{"compound": "ordered W0.75Mo0.25Se2", "space_group": "Pmm2", "system": "Cl_Se center (site 2 of 4), 1 out of 16", "method": "PBE+D3(BJ)", "mean distance between the dopant and its 3 nearest neighbours [angstrom]": 2.495}
{"compound": "ordered Sn0.5Ge0.5O2", "space_group": "P2_1/c", "system": "P_O center (next to 2 Ge and 1 Sn), doped with 6.25% phosphorus", "method": "PBE", "remark": "doubtful", "mean distance between the dopant and its 3 nearest neighbours [angstrom]": 2.147, "relative variation of the volume per atom [%]": 15.34}
{"compound": "GeSe2", "space_group": "P-3m1", "system": "P_Se center, doped with 25% phosphorus", "method": "rev-vdW-DF2", "remark": "doubtful", "mean distance between the dopant and its 3 nearest neighbours [angstrom]": 2.457, "relative variation of the volume per atom [%]": -2.895}
{"compound": "Be2KBO3F2", "space_group": "R32", "system": "substitutional zinc impurity at the boron site, 1 in 4", "method": "PBEsol", "mean distance between the dopant and its 3 nearest neighbours [angstrom]": 1.830, "relative variation of the volume per atom [%]": 2.536}
{"compound": "ordered W0.5Mo0.5Se0.5Te1.5", "space_group": "P3m1", "system": "As_Te center (site 2 of 3), doped with 16.7% arsenic", "method": "rev-vdW-DF2", "mean distance between the dopant and its 3 nearest neighbours [angstrom]": 2.530, "relative variation of the volume per atom [%]": -4.075}
{"compound": "MgBC", "space_group": "P-6m2", "system": "Cl_B center, doped with 12.5% chlorine", "method": "PBEsol", "mean distance between the dopant and its 3 nearest neighbours [angstrom]": 1.842, "relative variation of the volume per atom [%]": 44.83}
{"compound": "Ge2SSe", "space_group": "Pmn21", "system": "Li substituting for Ge (next to 3 S), 25% Li", "method": "rev-vdW-DF2", "mean distance between the dopant and its 3 nearest neighbours [angstrom]": 2.665, "relative variation of the volume per atom [%]": -8.777}
{"compound": "MoTe2", "system": "As_Te center in a sheet, doped with 12.5% arsenic", "method": "PBE", "remark": "doubtful", "mean distance between the dopant and its 3 nearest neighbours [angstrom]": 2.546, "areal strain based on area per atom [%]": -1.920}
{"compound": "ordered In0.75Ga0.25Se0.5S0.5", "space_group": "P3m1", "system": "I_S center (site 1 of 2), doped with 25% iodine", "method": "PBE+D3(BJ)", "mean distance between the dopant and its 3 nearest neighbours [angstrom]": 3.086, "relative variation of the volume per atom [%]": 2.374}
{"compound": "MoSeTe", "space_group": "P-6m2", "system": "As_Te center, biaxial ε∥ = +1% on (0001), 25% As", "method": "rev-vdW-DF2", "mean distance between the dopant and its 3 nearest neighbours [angstrom]": 2.513, "relative variation of the volume per atom [%]": -3.265}
{"compound": "rutile-type SiO2", "system": "F_O center, doped with 25% fluorine", "method": "PBE", "mean distance between the dopant and its 3 nearest neighbours [angstrom]": 2.296}
{"compound": "MoSSe", "space_group": "P-6m2", "system": "P_S center, doped with 12.5% phosphorus", "method": "r²SCAN+D3(BJ)", "remark": "doubtful: the k-mesh, or the interpolation on it, may be too coarse", "mean distance between the dopant and its 3 nearest neighbours [angstrom]": 2.421}
{"compound": "MgGe2O5", "space_group": "Pc", "system": "P_O center (site 2 of 10), 1 out of 20", "method": "PBE", "mean distance between the dopant and its 3 nearest neighbours [angstrom]": 2.410, "relative variation of the volume per atom [%]": 1.692}
{"compound": "Hf3TaS3Se5", "system": "Cl_S center (site 3 of 3) in a sheet, doped with 11.1% chlorine", "method": "LDA", "mean distance between the dopant and its 3 nearest neighbours [angstrom]": 2.606, "areal strain based on area per atom [%]": 0.150}
{"compound": "ordered In0.5Ga0.5Se0.75Te0.25", "system": "As_Se center (site 3 of 3) in a sheet, doped with 16.7% arsenic", "method": "PBEsol", "remark": "doubtful", "mean distance between the dopant and its 3 nearest neighbours [angstrom]": 2.489, "areal strain based on area per atom [%]": 1.140}
{"compound": "VSnSe4", "space_group": "P2/m", "system": "Br_Se center (next to 2 Sn and 1 V), doped with 6.25% bromine", "method": "rev-vdW-DF2", "remark": "doubtful", "mean distance between the dopant and its 3 nearest neighbours [angstrom]": 2.857}